Task: estimate the r2SCAN result for B4Be2Zr3 (P-62m, no. 189).
Answer: crystal density 5.50 g cm⁻³, energy relative to competing phases 0 meV atom⁻¹, cohesive energy per atom 6.29 eV per atom and DOS at the Fermi level 0.25 per eV per atom